DFT results

DFT (r2SCAN) predicts that Cd$_{Pd}$ in Pd1 Rh7 (Fm-3m) (1 in 4) has a density of states within about 0.4 eV of the Fermi level of 1.447 states/eV per atom.

hybrid DFT (HSE06) predicts that the (100) surface of SrCo2Ga2 (I4/mmm) (8.3 Å film) has a calculated band gap of 0.0 eV.

DFT-LDA predicts that Al1 F6 In2 (C2/m) has a density of states within about 0.2 eV of the Fermi level of 0.060 states/eV per atom.

DFT (PBEsol) gives Co1 Ni1 Pd1 (P3m1) an elastic constant C13 of 138.9 GPa, an elastic constant C33 of 367.9 GPa, an elastic constant C44 of 61.13 GPa, a largest spin moment on one atom of 1.852 μB and a Poisson's ratio (Hill average) of 0.332.

rev-vdW-DF2 gives Ga1 Rh3 (100) (Pmmn) (8.7 Å film) a work function of 5.2 eV.

DFT (r2SCAN) predicts that the (10-10) surface of Mg3Pt2PdGa3 (P-62m) (18.1 Å film) has a surface energy of 1.3 J/m².

DD-RSH-CAM predicts that Sb$_{Se}$ (site 2 of 3) in In2 S1 Se3 Zn1 (P1) (1 in 15) has a calculated widest gap near the Fermi level of 1.308 eV, a calculated gap between filled and empty levels of 1.308 eV, a net spin moment of the cell of 1 μB and a largest spin moment on one atom of 0.351 μB.

r²SCAN+rVV10 gives the (100) surface of Ag2Al (P4/nmm) (10.0 Å film) (remark: doubtful) a density of states within about 0.2 eV of the Fermi level of 0.332 states/eV per atom.

DFT (PBEsol) predicts that Ag$_{Pd}$ (site 2 of 3) in Hf4 Pd3 Rh1 (Pm) (1 in 12) has a substitution energy of 1.5 eV.

DFT (r2SCAN) predicts that Nb2 Se3 Ta1 (R32) has a density of 9.415 g/cm³, a mean distance to the nearest neighbour of 2.635 Å, a lattice constant a of 5.943 Å, a lattice constant c of 10.44 Å, a mean distance from Nb to its 6 nearest neighbours of 2.638 Å and a mean distance from Ta to its 6 nearest neighbours of 2.635 Å.

HISS predicts that a film with its surfaces parallel to the (001) planes of Rh3 Ti2 (about 8 Å thick) has a density of states within about 0.2 eV of the Fermi level of 0.753 states/eV per atom.

DFT (PBEsol) gives neutral As$_{Al}$ (site 4 of 7) in Al7 As2 In1 P6 (Cm) (32-atom cell, from the pure elements) a formation energy of 2.4 eV.